Simulation summary

Compound, Symmetry, System, Functional, Result
ordered Hf0.5Zr0.5O, P321, -, DFT-PBEsol, volume per atom 12.4 Å^3/atom
tantalum platinum germanide Ta4Pt5Ge5, P1, "Sn substitutional on Ge (Sn_Ge) (9-fold site), 1 out of 10", optB86b-vdW, calculated largest gap near E_F 1.025 eV; calculated energy gap between occupied and unoccupied states 1.025 eV